DFT results

A Si atom (bonded to 1 H at 1.48 Å and 3 Si at 2.33 to 2.41 Å; 0.6 Å into the Si from the Si/SiO2 interface at the channel's upper face) in a stack of La-doped HfO2/SiO2 on Si(001) was studied in HSE06 ΔSCF (remark: atoms' shifts narrowly missed their lab check; one small model of the interface; the frozen core made Si's shifts 12% too large in test molecules), where its Si 2p binding energy shift relative to the average inside the Si layer equals 0.01 eV. Within RPBE + transition-state theory with r2SCAN vibrations, Al$_3$Sc (Pm-3m) (0.2 at% Sc above stoichiometry) (remark: the same calculation in r2SCAN missed its lab check on diffusion in compounds; a lower path may exist) is found to have an E$_a$ of the formula-unit net-transport diffusivity (not tracer) at 300 °C of 1.68 eV, a log10 of the mass-transport (not tracer) diffusion coefficient of whole formula units in cm²/s at 100 °C of -26.5, a log10 of the mass-transport (not tracer) diffusion coefficient of whole formula units in cm²/s at 300 °C of -18.5 and a log10 of the mass-transport (not tracer) diffusion coefficient of whole formula units in cm²/s at 400 °C of -16.3.